According to r2SCAN, Pu(SeO3)2 [P21/c] has a stiffness matrix element C44 of 34.5 GPa, a stiffness matrix element C55 of 22.3 GPa, a stiffness matrix element C66 of 29.9 GPa, a stiffness matrix element C15 of 7.5 GPa, a stiffness matrix element C25 of 10.6 GPa and a stiffness matrix element C35 of 4.1 GPa.
According to r2SCAN+U, Li3MoCl6 [P-31c] has a calculated E_g (direct) of 3.87 eV.